| formula | system | functional | remark | result |
|---|---|---|---|---|
| first transition state in the aqueous cleavage of the Si-N bond of Si(NHSiH3)F2-NHSiH3 (a cluster model of silicon nitride) by F⁻ with NH4⁺ | 3 further explicit waters, etchant at 1 mol/L, its parts already together, associative path; at this point: Si-F forms | ωB97M-V/SMD//B3LYP-D4 | - | Si-N WBO (bond to leaving group) 0.81; IAO charge on the central Si atom 1.94 e; net atomic charge of the leaving N from IAO population analysis -1.20 e; WBI(Si–F, forming) 0.08 |
| aqueous H3PO4 + Si(NH2)2(OH)-NHSiH3 (nitride cluster model), fourth transition state of Si-N bond cleavage | 6 further explicit waters, etchant at 1 mol/L, associative path; at this point: H transfer | ωB97M-V/SMD//B3LYP-D4 | - | Si-N WBO (bond to leaving group) 0.63; IAO charge on the central Si atom 1.74 e; net atomic charge of the leaving N from IAO population analysis -1.15 e |
| the second intermediate in the aqueous cleavage of the Si-N bond of SiF3-NHSiH3 (a cluster model of silicon nitride) by OH⁻ | 6 further explicit waters, etchant at 1 mol/L, associative path; at this point: adduct | ωB97M-V/SMD//B3LYP-D4 | - | Si-N WBO (bond to leaving group) 0.60; IAO charge on the central Si atom 1.90 e; net atomic charge of the leaving N from IAO population analysis -1.17 e |
| the third transition state in the aqueous cleavage of the Si-N bond of Si(NH2)F2-N(SiH3)2 (a cluster model of silicon nitride) by HO2⁻ (keeping its O-O bond) | 3 further explicit waters, etchant at 1 mol/L, associative path; at this point: Si-O forms | ωB97M-V/SMD//B3LYP-D4 | the vibrations don't confirm a saddle | Si-N WBO (bond to leaving group) 0.70; IAO charge on the central Si atom 1.86 e; net atomic charge of the leaving N from IAO population analysis -1.30 e; WBI(Si–O, forming) 0.06 |
| fifth transition state in the aqueous cleavage of the Si-N bond of Si(CH3)(NH2)2-NHSiH3 (a cluster model of SiCN) by H2F3⁻ | 3 further explicit waters, etchant at 1 mol/L, associative path; at this point: H transfer | ωB97M-V/SMD//B3LYP-D4 | - | Si-N WBO (bond to leaving group) 0.40; IAO charge on the central Si atom 1.73 e; net atomic charge of the leaving N from IAO population analysis -0.95 e |
| sixth intermediate in the aqueous cleavage of the Si-N bond of Si(NHSiH3)(NH2)2-NH2 (a cluster model of silicon nitride) by HF with HCl | 3 further explicit waters, etchant at 1 mol/L, its parts already together, associative path; at this point: adduct | ωB97M-V/SMD//B3LYP-D4 | - | Si-N WBO (bond to leaving group) 0.44; IAO charge on the central Si atom 1.78 e; net atomic charge of the leaving N from IAO population analysis -0.76 e |
| transition state 3 of H3O⁺-promoted hydrolytic cleavage of the Si-N bond in the silicon nitride model cluster SiF3-NHSi(OH)3, aqueous | 3 further explicit waters, etchant at 1 mol/L, associative path; at this point: H transfer | ωB97M-V/SMD//B3LYP-D4 | - | Si-N WBO (bond to leaving group) 0.62; IAO charge on the central Si atom 1.99 e; net atomic charge of the leaving N from IAO population analysis -1.13 e |
| second intermediate in the aqueous cleavage of the Si-N bond of Si(NHSiH3)(NH2)2-NH2 (a cluster model of silicon nitride) by HF with H3PO4 | 3 further explicit waters, etchant at 1 mol/L, its parts already together, associative path; at this point: adduct | ωB97M-V/SMD//B3LYP-D4 | - | Si-N WBO (bond to leaving group) 0.45; IAO charge on the central Si atom 1.74 e; net atomic charge of the leaving N from IAO population analysis -0.75 e |
| the second transition state in the aqueous cleavage of the Si-N bond of Si(OH)F2-NHSiH3 (a cluster model of silicon nitride) by two HF | 3 further explicit waters, etchant at 1 mol/L, its parts already together, associative path; at this point: H transfer | ωB97M-V/SMD//B3LYP-D4 | - | Si-N WBO (bond to leaving group) 0.61; IAO charge on the central Si atom 1.99 e; net atomic charge of the leaving N from IAO population analysis -1.07 e |
| the second transition state in the aqueous cleavage of the Si-N bond of Si(NH2)F2-NHSiH3 (a cluster model of silicon nitride) by two HF | 3 further explicit waters, etchant at 1 mol/L, its parts already together, associative path; at this point: Si-F forms and H transfer | ωB97M-V/SMD//B3LYP-D4 | - | Si-N WBO (bond to leaving group) 0.77; IAO charge on the central Si atom 1.93 e; net atomic charge of the leaving N from IAO population analysis -1.18 e; WBI(Si–F, forming) 0.12 |
| intermediate in the aqueous cleavage of the Si-N bond of Si(OH)3-NH2 (a cluster model of silicon nitride) by HF2⁻ | 6 further explicit waters, etchant at 1 mol/L, associative path; at this point: adduct | ωB97M-V/SMD//B3LYP-D4 | - | Si-N WBO (bond to leaving group) 0.42; IAO charge on the central Si atom 1.89 e; net atomic charge of the leaving N from IAO population analysis -0.77 e; Wiberg bond index (WBI) for the new Si-F bond 0.49 |
| third transition state in the aqueous cleavage of the Si-N bond of Si(OSi(OH)3)(OH)2-NHSiH3 (a cluster model of nitride with silica on it) by water (helped by NH3) | 3 further explicit waters, etchant at 1 mol/L, associative path; at this point: Si-N breaks | ωB97M-V/SMD//B3LYP-D4 | - | Si-N WBO (bond to leaving group) 0.21; IAO charge on the central Si atom 1.89 e; net atomic charge of the leaving N from IAO population analysis -0.96 e |